PBE+D3(BJ) predicts that substitutional P on the Se site in BiSb$_3$SeTe$_5$ (space group Cm) (1 out of 4) has an energy of substitution of 1.13 eV. MS2 gives the (10-10) surface of Ag2F (space group P-3m1) (5.0 Å film) a D(E) averaged from about 0.2 eV below to about 0.2 eV above E$_F$ of 0.173 states/eV per atom. DFT-PBEsol predicts that Zr$_2$TaC$_3$ (space group Immm) has a D(E) averaged from about 0.4 eV below to about 0.4 eV above E$_F$ of 0.245 states/eV per atom, a direction-averaged ω$_p$ of 5.419 eV, a (ρλ)_avg over directions of 12.34 10⁻¹⁶ Ω m² and a formation energy referenced to the Fm$\bar{3}$m phases of TaC and ZrC of -33.70 meV atom⁻¹. BLYP predicts that a neutral Si vacancy defect (site 7 of 8) in ordered Ge$_{0.2}$Si$_{0.8}$ (space group Cm) (30-atom simulation cell) (remark: doubtful) has a net μ$_{spin}$ per cell of 0.471 μ_B and a largest local spin magnetic moment μ$_{spin}$ of 0.102 μ_B. DFT (LDA) gives the (100) surface of LaCo2Ge2 (space group I4/mmm) (4.0 Å film) a vacuum work function of 3.98 eV. DFT-PBEsol gives substitutional F on the O site (next to 2 Nb and 1 Ru) in RuNbO$_4$ (space group Cmmm) (1 out of 16) a D(E) averaged from about 0.4 eV below to about 0.4 eV above E$_F$ of 0.567 states/eV per atom. optB86b-vdW predicts that an ultrathin sheet of TiSnS$_4$ (space group C2/m) (2-layer) (remark: doubtful) has a D(E) averaged from about 0.2 eV below to about 0.2 eV above E$_F$ of 0.142 states/eV per atom. PET-MAD-S 1.6 (machine-learned potential) gives Cd$_2$ZnSTe$_2$ (11$\bar{2}$0) (space group P3m1) (8.6 Å thick) a surface energy of 0.29 J/m². rev-vdW-DF2 gives NbWMoS$_6$ (space group Cm) (remark: doubtful: it includes the strain energy of another functional's geometry) a formation energy per atom of -1.14 eV atom⁻¹. r2SCAN+D3(BJ) gives ordered GaP$_{0.4}$As$_{0.6}$ (100) (space group Imm2) (7.9 Å thick) a conduction band minimum below the vacuum level of 4.03 eV. DFT-PBE gives HfTiN2 (space group C2) a D(E) averaged from about 0.4 eV below to about 0.4 eV above E$_F$ of 0.401 states/eV per atom. HSE06@PBE gives InGaPAs (010) (space group Cm) (8.2 Å thick) an ionization energy of 5.56 eV.